First-principles data

At the optB88-vdW on rev-vdW-DF2 geometries level, an ordered monolayer of the phosphonic acid C11H25O4P (R-PO(OH)2 → RPO3H* + ½ H2, R = 11-hydroxyundecyl) on clean Al(111) (3.63 molecules/nm², 1 per cell) (remark: not checked against measurements; noisy by about 0.05 eV) shows a substrate workfunction (WF) before SAM deposition of 4.23 eV. According to r2SCAN+rVV10 on rev-vdW-DF2 geometries, an ordered monolayer of the alcohol C8H18O (R-OH → RO* + ½ H2, R = octyl) on clean Ir(111) (4.49 molecules/nm², 2 per cell) (remark: not checked against measurements) has a substrate workfunction (WF) before SAM deposition of 5.64 eV. According to rev-vdW-DF2, an ordered monolayer of the sulfonic acid C6H6O3S (R-SO3H → RSO3* + ½ H2, R = phenyl) on clean Pt(111) (3.75 molecules/nm², 1 per cell) (remark: not checked against measurements) has a substrate workfunction (WF) before SAM deposition of 5.98 eV. According to r2SCAN+rVV10 on rev-vdW-DF2 geometries, an ordered monolayer of the phosphonic acid C6H7O3P (R-PO(OH)2 → RPO3H* + ½ H2, R = phenyl) on clean Cu(110) (3.72 molecules/nm², 1 per cell) (remark: not checked against measurements) has a substrate workfunction (WF) before SAM deposition of 4.55 eV. At the optB88-vdW on rev-vdW-DF2 geometries level, an ordered monolayer of the carboxylic acid C7HF5O2 (R-COOH → RCOO* + ½ H2, R = pentafluorophenyl) on bare NiAl(110) (2.89 molecules per nm², 1 per cell) (remark: not checked against measurements; noisy by about 0.05 eV) shows a substrate workfunction (WF) before SAM deposition of 4.90 eV. According to optB88-vdW on rev-vdW-DF2 geometries, an ordered monolayer of the thiol C7H8S (R-SH → RS* + ½ H2, R = benzyl) on pristine RuAl(110) (3.19 molecules/nm², 2 per cell) (remark: not checked against measurements; r2SCAN+rVV10's magnetism here may be an artefact; noisy by about 0.05 eV) has a substrate workfunction (WF) before SAM deposition of 4.92 eV. According to r2SCAN+rVV10 on rev-vdW-DF2 geometries, an ordered monolayer of the amine C8H19N (R-NH2 → RNH2*, R = octyl) on bare RuO2(110) (5.1 molecules per nm², 2 per cell) (remark: not checked against measurements; r2SCAN+rVV10's magnetism here may be an artefact) has a substrate workfunction (WF) before SAM deposition of 5.61 eV. According to optB88-vdW on rev-vdW-DF2 geometries, an ordered monolayer of the thiol C12H23F3S (R-SH → RS* + ½ H2, R = 12,12,12-trifluorododecyl) on clean Ag(111) (4.63 molecules/nm², 1 per cell) (remark: not checked against measurements; noisy by about 0.05 eV) has a substrate workfunction (WF) before SAM deposition of 4.80 eV. At the optB88-vdW on rev-vdW-DF2 geometries level, an ordered monolayer of the phosphonic acid C12H11O3P (R-PO(OH)2 → RPO3H* + ½ H2, R = biphenyl-4-yl) on clean Au(111) (3.92 molecules/nm², 2 per cell) (remark: not checked against measurements; noisy by about 0.05 eV; without the herringbone reconstruction) shows a substrate workfunction (WF) before SAM deposition of 5.51 eV. According to rev-vdW-DF2, an ordered monolayer of the amine C8H19N (R-NH2 → RNH2*, R = octyl) on bare θ-TaN(0001), ending in Ta (4.48 molecules/nm², 1 per cell) (remark: not checked against measurements) has a substrate workfunction (WF) before SAM deposition of 5.31 eV.